First-principles data

| crystal | space group | case | functional | remark | result |
|---|---|---|---|---|---|
| NaBaAgSnS4 | I-4, tetragonal | 1 GPa | r²SCAN | - | static dielectric constant ε_0 11 |
| CuAg2Al | I4/mmm, tetragonal | - | TM | - | formation energy 0.0 eV per atom |
| La3N2Se | C2/m, monoclinic | - | r²SCAN | - | cell volume per atom 21 A^3/atom |
| Al4BiSb3 | I4mm, tetragonal | - | vdW-DF-cx | - | calculated band gap 0.0 eV |
| SnO2 | Pbca, orthorhombic | +1% (001) biaxial strain | HSE06 | - | distance from O to its farthest first-shell neighbor 2.470 angstrom; out-of-plane strain ε_⊥ for the (001) orientation -0.893 % |
| SrZn3Si | I4mm, tetragonal | - | MS-PBEl | - | cell volume per atom 20 A^3/atom |
| BaMg4Ge2Si | P4/mmm, tetragonal | - | HSE12 | - | lowest optical phonon frequency at Γ (imaginary shown as negative) 78.27 cm⁻¹ |
| TaW2Ti | Imm2 | - | EAM (force field) | without LO-TO splitting | highest-frequency Γ mode without LO–TO splitting 280 cm⁻¹ |
| Fr2NaGaCl3F3 | Fmm2, orthorhombic | - | HSE06 | - | calculated band gap 5.0 eV |
| MgLa2 | Cmcm, orthorhombic | +1% (001) biaxial strain | HSE06 | - | average DOS within approximately ±0.2 eV of the Fermi level 1.002 states/eV per atom; strain energy per atom 1.606 meV per atom; average in-plane stress (σ_xx + σ_yy)/2 (tensile > 0) 0.648 GPa |
| Ba2InRh3O8 | R3m | - | r²SCAN | - | effective mass of electrons 1.98 m_0 |
| SrBiAsO6 | P312, trigonal | - | r²SCAN | - | formation energy -1.7 eV per atom |
| Ca2Mg4Te3S3 | C2/m, monoclinic | - | PET-OMAD-S (machine-learned potential) | - | formation energy -1.3 eV per atom |
| Sn6STe5 | P-3m1, trigonal | - | PBEsol | - | second-order elastic constant C44 50.60 GPa; ν_H 0.243; longitudinal sound velocity v_l (polycrystalline) 3.726 km s⁻¹; polycrystalline shear wave velocity 2.172 km s⁻¹; Debye temperature Θ_D from the average sound velocity 231.7 K |
| HfZr2S4Se2 | Cm, monoclinic | - | MACE-MPA-0+D3(BJ) (machine-learned potential) | - | B_0 39 GPa |
| YAlO3 | Imma, orthorhombic | - | HSE06 | - | calculated band gap 6.0 eV |
| HfTiN2O | I4mm, tetragonal | - | SevenNet-0 (machine-learned potential) | - | Hill shear modulus 24.50 GPa; VRH-averaged elastic modulus E 69.35 GPa; second-order elastic constant C11 153.2 GPa; second-order elastic constant C12 138.1 GPa; second-order elastic constant C13 110.0 GPa; second-order elastic constant C33 208.4 GPa |
| Ti3MoRu4 | Pmmm, orthorhombic | - | r²SCAN | - | formation energy -0.5 eV per atom |
| Nb2PtAu | I4/mmm | - | PET-OMat-S (machine-learned potential) | - | lowest optical phonon frequency at Γ (imaginary shown as negative) 85.87 cm⁻¹ |
| Ba2Cu3AgO4 | C2/m, monoclinic | 3 GPa | r²SCAN | without LO-TO splitting | highest-frequency Γ mode without LO–TO splitting 639 cm⁻¹ |
| Nb2SiC | P63/mmc, hexagonal | - | PBEsol | - | second-order elastic constant C33 334.2 GPa; second-order elastic constant C44 197.4 GPa; ν_H 0.275; longitudinal sound velocity v_l (polycrystalline) 7.402 km s⁻¹; polycrystalline shear wave velocity 4.122 km s⁻¹; Debye temperature Θ_D from the average sound velocity 571.9 K |
| Zr2AuCd | P4mm, tetragonal | - | SevenNet-0 (machine-learned potential) | without LO-TO splitting | highest-frequency Γ mode without LO–TO splitting 163 cm⁻¹ |
| Tl2Al2SeTe3 | P3m1, trigonal | - | HSE06 | - | calculated E_g^dir 0.212 eV |
| BaCaCdSb2 | Cmc21, orthorhombic | - | PBEsol | without LO-TO splitting | highest-frequency Γ mode without LO–TO splitting 215 cm⁻¹ |